First-principles data

MoO(HCl)(NH2)Cl adsorbed on the Mo/N-terminated (001) surface of β-Mo2N / rev-vdW-DF2 (remark: some starts fell apart, so it may be short-lived) / shortest adsorbate-surface Mo-Mo bond length: 2.66 angstrom / shortest Cl-Mo distance (adsorbate Cl, surface Mo): 2.51 angstrom / shortest N-Mo distance (adsorbate N, surface Mo): 2.12 angstrom / shortest O-Mo distance (adsorbate O, surface Mo): 2.03 angstrom / maximum Mo–Cl bond distance in the adsorbate: 2.80 angstrom / Cl–H bond length in the adsorbate: 1.30 angstrom
HCOOH* → HCOO* + H* on Mo(110) precovered with 10.7 O/nm², 1.12 nm² cell / harmonic transition-state theory on optB88-vdW//rev-vdW-DF2 (remark: the same calculation in rev-vdW-DF2 missed its lab check on clean surfaces' barriers; the layer rearranges into a lower form than its reference; the layer has a lower arrangement that the search missed; counts from the reactant's rearranged layer; the top may be too high, as its layer is in a higher form than the reactant's) / log10 of the forward rate constant in s⁻¹ at 200 °C: 3.6 / log10 of the forward rate constant in s⁻¹ at 300 °C: 5.2 / log10 of the forward rate constant in s⁻¹ at 400 °C: 6.4 / log10 of the reverse rate coefficient in s⁻¹ per surface site at 300 °C, for unit coverages of the reacting species: -4.9
the reaction HCl* → Cl* + H* on Ir(111) precovered with 6.8 Cl per nm², 1.03 nm² cell / RPBE//rev-vdW-DF2 (remark: not checked against measurements; an adsorbed state may be short-lived) / reaction energy with each species adsorbed separately: -0.41 eV
*MoOCl3 → *MoOCl2 + *Cl on Mo3Si(110) (Si-terminated) / r²SCAN+rVV10//rev-vdW-DF2 (remark: the same calculation in rev-vdW-DF2 missed its lab check) / activation energy (E_a) relative to the adsorbed reactant state: 0.18 eV / saddle-point energy with respect to the gaseous reactant: -3.07 eV